Computed values

The boron-arsenic pair (B_Si–As_Si) in alpha-quartz SiO₂ (charge -1, spin 1/2, about C1 symmetry, nucleus: O with 1 B at 1.46 Å and 1 Si at 1.60 Å, 3.9 Å from the atom with the most spin) was studied in DD-PBE0 on HSE06 geometries (remark: this charge is never the stable one), where its ¹⁷O isotropic hyperfine coupling constant equals -5.83 MHz, its ¹⁷O anisotropic HFCC A_aniso (A∥ = A_iso + 2A_aniso) equals -4.30 MHz, its ¹⁷O CQ equals -5.86 MHz and its site spin magnetisation (Voronoi-cell integration) equals 0.022 electrons.